First-principles data

| formula | symmetry | system | functional | remark | result |
|---|---|---|---|---|---|
| Al2 Mn1 O6 Pb1 | R3 | - | DFT-PBEsol | not the ground state | lowest optical phonon at the zone centre (negative if imaginary) 106.3 cm⁻¹ |
| CaLiGa3 | I-4m2 | -1.5% uniaxial strain along [100] | DFT-PBEsol | - | density of states within about 0.2 eV of the Fermi level 0.364 states/eV per atom; energy relative to the unstrained cell 1.033 meV/atom; uniaxial stress, positive in tension -1.117 GPa |
| Ca2 Cu4 Ga3 Mg1 | P-4m2 | - | hybrid DFT (HSE06) | doubtful: it includes the strain energy of another functional's geometry | formation energy -0.26 eV/atom |
| Ag5 Al1 Zn4 | P4/mmm | - | HSE12+SOC | - | density of states within about 0.2 eV of the Fermi level 0.201 states/eV per atom |
| C5H5BrIN | P2_1/m | - | MGGAC | - | calculated band gap 2.72 eV |
| Ge1 Mn1 N1 Sc6 | F-43m | - | PET-OMat-S (machine-learned potential) | - | lowest optical phonon at the zone centre (negative if imaginary) -105.7 cm⁻¹ |
| Cl1 O3 Rb1 U1 | P2_1/m | - | DFT (r2SCAN) | - | formation energy -2.93 eV/atom |
| Ti5Al11 | P4mm | +2.4% uniaxial strain along [110] | HSEsol | - | calculated band gap 0.00 eV |